Crystal	System	Functional	Remark	Energy as two hydroxyls less that as the whole molecule [eV]
one added water molecule (whole or as two hydroxyls) in amorphous In-Ga-Zn oxide (In:Ga:Zn = 1:3:6)	at a site beside a void where it rests at charge 0 as two hydroxyls, with O bonded to Zn at 1.96 Å, Zn at 2.01 Å, Zn at 2.08 Å, and O bonded to Zn at 1.96 Å, Zn at 1.97 Å	DD-PBE0	a learned potential made the glass; not checked against measurements, and a related check on crystals missed; one site in one model	-0.58
one excess H2O in molecular or dissociated (2 OH) form in a-InGaZnO₄ generated by melt quenching at 270 K/ps	at a site beside a void where it rests at charge 0 as two hydroxyls, with O bonded to Ga at 1.91 Å, In at 2.22 Å, Zn at 2.35 Å, and O bonded to Zn at 2.00 Å, Zn at 2.06 Å, In at 2.25 Å	DD-PBE0	a learned potential made the glass; not checked against measurements, and a related check on crystals missed; one site in one model; includes a lasting rearrangement of the glass	-1.11
one added water molecule (whole or as two hydroxyls) in amorphous Ga-Zn oxide (Ga:Zn = 1:5)	at a site beside a void where it rests at charge 0 as two hydroxyls, with O bonded to Ga at 1.89 Å, Zn at 1.98 Å, and O bonded to Zn at 1.95 Å, Zn at 2.02 Å, Zn at 2.11 Å	hybrid DFT (HSE06)	a learned potential made the glass; not checked against measurements, and a related check on crystals missed; one site in one model	-1.44
one added water molecule (whole or as two hydroxyls) in amorphous In-Zn oxide (In:Zn = 1:1)	at a site beside a void where it rests at charge 0 as two hydroxyls, with O bonded to Zn at 1.96 Å, In at 2.11 Å, and O bonded to In at 2.22 Å, In at 2.23 Å, In at 2.55 Å	DFT (r2SCAN)	a learned potential made the glass; not checked against measurements, and a related check on crystals missed; one site in one model	-0.37
amorphous In₂O₃ after uptake of one water molecule (molecular, or dissociative to give two OH)	at a site beside a void where it rests at charge 0 as two hydroxyls, with O bonded to In at 2.14 Å, In at 2.20 Å, and O bonded to In at 2.15 Å, In at 2.22 Å, In at 2.23 Å	DD-PBE0	a learned potential made the glass; not checked against measurements, and a related check on crystals missed; one site in one model	-0.71
one added water molecule (whole or as two hydroxyls) in amorphous In-Zn oxide (In:Zn = 2:1)	at a site beside a void where it rests at charge 0 as two hydroxyls, with O bonded to Zn at 2.00 Å, In at 2.17 Å, In at 2.56 Å, and O bonded to Zn at 1.93 Å, Zn at 1.98 Å, In at 2.55 Å	HSE06 (relaxed in HSE06)	a learned potential made the glass; not checked against measurements, and a related check on crystals missed; one site in one model	-0.65
one added water molecule (whole or as two hydroxyls) in amorphous In-Zn oxide (In:Zn = 1:2)	at a site beside a void where it rests at charge 0 as two hydroxyls, with O bonded to Zn at 2.07 Å, Zn at 2.09 Å, In at 2.19 Å, and O bonded to Zn at 2.17 Å, In at 2.20 Å, Zn at 2.21 Å	hybrid DFT (HSE06)	a learned potential made the glass; not checked against measurements, and a related check on crystals missed; one site in one model	-0.63
one added water molecule (whole or as two hydroxyls) in amorphous In-Zn oxide (In:Zn = 1:3)	mean over sites beside voids	DD-PBE0	a learned potential made the glass; not checked against measurements, and a related check on crystals missed; the sites that gave a value needn't be typical	-0.43
single H2O inserted into amorphous In-Ga-Zn oxide (3:1:1 cation ratio) as an intact molecule or an OH pair	at a site beside a void where it rests at charge 0 as a whole molecule, with O bonded to In at 2.33 Å, In at 2.59 Å	DD-PBE0	a learned potential made the glass; not checked against measurements, and a related check on crystals missed; one site in one model	-0.01
single H2O inserted into amorphous In-Ga-Zn oxide (1:2:1 cation ratio) as an intact molecule or an OH pair	at a site beside a void where it rests at charge 0 as two hydroxyls, with O bonded to Zn at 2.02 Å, Ga at 2.05 Å, Ga at 2.05 Å, and O bonded to Zn at 2.03 Å, In at 2.12 Å	hybrid DFT (HSE06)	a learned potential made the glass; not checked against measurements, and a related check on crystals missed; one site in one model	-0.45
one added water molecule (whole or as two hydroxyls) in amorphous In-Ga-Zn oxide (In:Ga:Zn = 10:1:1)	at a site beside a void where it rests at charge 0 as two hydroxyls, with O bonded to Zn at 2.11 Å, In at 2.16 Å, In at 2.26 Å, and O bonded to Zn at 2.10 Å, In at 2.14 Å, In at 2.39 Å	HISS	a learned potential made the glass; not checked against measurements, and a related check on crystals missed; one site in one model; includes a lasting rearrangement of the glass	-1.00
single H2O inserted into amorphous In-Ga-Zn oxide (1:3:2 cation ratio) as an intact molecule or an OH pair	at a site beside a void where it rests at charge 0 as two hydroxyls, with O bonded to Ga at 1.86 Å, Zn at 1.94 Å, and O bonded to Ga at 1.87 Å	HSE06 (relaxed in HSE06)	a learned potential made the glass; not checked against measurements, and a related check on crystals missed; one site in one model	-0.46
one added water molecule (whole or as two hydroxyls) in amorphous In-Ga oxide (In:Ga = 1:5)	at a site beside a void where it rests at charge 0 as two hydroxyls, with O bonded to Ga at 1.88 Å, Ga at 1.90 Å, and O bonded to Ga at 1.96 Å, Ga at 2.10 Å	HISS	a learned potential made the glass; not checked against measurements, and a related check on crystals missed; one site in one model	-0.28
one added water molecule (whole or as two hydroxyls) in amorphous Ga-Zn oxide (Ga:Zn = 2:1)	at a site beside a void where it rests at charge 0 as two hydroxyls, with O bonded to Zn at 1.98 Å, Zn at 2.31 Å, and O bonded to Ga at 1.91 Å, Zn at 1.98 Å	HISS	a learned potential made the glass; not checked against measurements, and a related check on crystals missed; one site in one model; includes a lasting rearrangement of the glass	0.00
single H2O inserted into amorphous In-Ga-Zn oxide (2:3:1 cation ratio) as an intact molecule or an OH pair	at a site beside a void where it rests at charge 0 as two hydroxyls, with O bonded to Ga at 2.03 Å, In at 2.29 Å, In at 2.57 Å, and O bonded to Zn at 2.08 Å, In at 2.16 Å, Ga at 2.28 Å	DFT (r2SCAN)	a learned potential made the glass; not checked against measurements, and a related check on crystals missed; one site in one model	-0.49
one added water molecule (whole or as two hydroxyls) in amorphous In-Ga-Zn oxide (In:Ga:Zn = 5:1:3)	at a site beside a void where it rests at charge 0 as two hydroxyls, with O bonded to Zn at 1.93 Å, In at 2.14 Å, and O bonded to In at 2.18 Å, Zn at 2.22 Å, In at 2.25 Å	DD-PBE0	a learned potential made the glass; not checked against measurements, and a related check on crystals missed; one site in one model	-0.36